Computed values

DFT-r2SCAN predicts that a suspended 0.58 nm diameter [111]-oriented nanowire of ScAl (space group #221) (8 atoms per repeat, as Al4Sc4) has a N_broken/N_bulk for bonds no longer than 3.51 Å in the ideal cut of 50 % and a proportion of under-coordinated atoms in the unrelaxed, as-cut geometry of 100 %. collision theory for hard spheres 5 Å across predicts that the gas-phase formation of InI3 and HF from InFI2 and HI by protonolysis (remark: not checked against measurements; no saddle was found, and the real rate may be far lower) has an upper bound on log10(k∞/cm³ molecule⁻¹ s⁻¹) at 100 °C of -9.6, an upper bound on log10(k∞/cm³ molecule⁻¹ s⁻¹) at 200 °C of -9.6, an upper bound on log10(k∞/cm³ molecule⁻¹ s⁻¹) at 300 °C of -9.6 and an upper bound on log10(k∞/cm³ molecule⁻¹ s⁻¹) at 400 °C of -9.5. HSE06 ΔSCF on r2SCAN+rVV10 geometries predicts that a Mn atom (in HMnO; bonded to O, and to 2 O of the surface) of the adsorbed product of the step O-Mn(EtCp)* + H2O → O-Mn(OH)* + EtCpH (earlier: Mn(EtCp)2 binds at O-H and loses EtCp as EtCpH) on (101) surface of α-cristobalite SiO2 with a single-silanol density of 4.9 nm⁻² (coverage 0.61 per nm²) (remark: not checked against measurements; the product may have lower forms; less sure, as electrons probably drifted into a level that the hole pulls down; about the mean of a spin-split line; less sure for a transition metal in a compound) has a core-level Mn 2p3/2 binding-energy shift (relative to Mn bonded to 8 C in gaseous Mn(MeCp)(CO)3) of 2.28 eV. rev-vdW-DF2 predicts that RuCp2 adsorbed on bare Ni(111) (coverage 1.20 per nm², reacted: split into RuC5H5 (on Ni) and C5H5 (on Ni), 5 Ru-C bonds opened) (remark: the same calculation in r2SCAN+rVV10 missed its lab check; other products may be lower) has an adsorption energy of the reacted state relative to the gas-phase molecule (negative if exothermic) of -1.78 eV. r2SCAN ΔSCF on r2SCAN+rVV10 geometries predicts that a C atom (in CH3; bonded to 3 H, and to O of the surface; one of 2 alike) of reacted AlMe3 (split into CH3Al (on O), CH3 (on O) and CH3CuO (with CuO from the slab, with no bond to the surface)) on bare Cu2O(111) (coverage 0.81 per nm²) (remark: not checked against measurements; another termination may be more stable; the surface is metastable, as it has a lower form; includes a rearrangement of the slab; other products may be lower; less sure, as electrons probably drifted into a level that the hole pulls down) has a C 1s CLS (reference: C bonded to 3 H and Al in TMAl gas) of 1.76 eV and a final-state relaxation contribution to the C 1s BE shift with respect to the C atom bonded to 3 H and Al in the gas-phase trimethylaluminium molecule of -1.19 eV. DFT-r2SCAN predicts that lead replacing cadmium in zinc blende CdS (space group #216) has a QTAIM charge of the Pb atom with the defect in the +2 charge state of 1.28 e, a QTAIM charge of the Pb atom with the defect in the +1 charge state of 1.12 e and a QTAIM charge of the Pb atom with the defect in the 0 charge state of 1.03 e. r2SCAN on HSE06 geometries predicts that a pair made of an oxygen interstitial and magnesium replacing silicon in β-Si3N4 (charge -1, spin 1/2, about Cs symmetry, nucleus: N with 2 Si at 1.64 to 1.65 Å and 1 Mg at 1.91 Å, 3.89 Å from the atom with the most spin) (remark: in a test radical the isotropic part was over 25% off the all-electron value) has a ¹⁴N isotropic hyperfine coupling constant of 2.74 MHz and a dipolar hyperfine coupling T of ¹⁴N (A∥ = A_iso + 2T) of 0.95 MHz. RPBE-D3//r2SCAN+rVV10 predicts that ClF3 over fluorinated c-Y2O3(111) (bixbyite, 3.1 F_br per nm²) (coverage 0.52 per nm², intact) (remark: not checked against measurements; at best metastable, as a reacted form is lower in r2SCAN+rVV10) has an adsorbate binding energy Eb (more negative = stronger binding) of -1.65 eV. r2SCAN on HSE06 geometries predicts that a pair made of yttrium replacing lanthanum and germanium replacing lanthanum in A-type La2O3 (charge 0, spin 1/2, about Cs symmetry, nucleus: Y with 7 O at 2.24 to 2.55 Å, part of the defect, 3.41 Å from the atom with the most spin) (remark: this charge is never the stable one) has a Voronoi atomic spin population ρ of 0.004 electrons. harmonic transition-state theory on rev-vdW-DF2 predicts that the dissociation of adsorbed CHCHCCHO into adsorbed CHCHCCO and H on Rh(100) (remark: this method missed its lab check on barriers) has a log10 kf(200 °C) in s⁻¹ of 6.9, a log10 kf(300 °C) in s⁻¹ of 8.1, a log10 kf(400 °C) in s⁻¹ of 8.9 and a base-10 logarithm of the per-site reverse rate constant in s⁻¹ at 300 °C and unit coverages of 7.2. ωB97M-V//r2SCAN+rVV10 gives the reaction H* + H* → H2(g) (recombinative desorption) at two bonded surface atoms (Ga-H and Sb-H) on otherwise clean GaAs(110) (1.35 nm² cell) (remark: r2SCAN+rVV10 missed its lab check on barriers) an E_act of 1.34 eV and a ΔE‡_rev (adsorbed products) of 1.48 eV. rev-vdW-DF2 predicts that Co(CO)4 adsorbed on Si-terminated CoSi2(111) precovered with 5.4 I per nm² (1.12 nm² cell) (remark: this method missed its lab check on clean surfaces) has an adsorption energy ΔE_ads (exothermic negative) of -1.29 eV and a weakening of adsorption relative to the clean surface (positive if weaker) of 0.60 eV.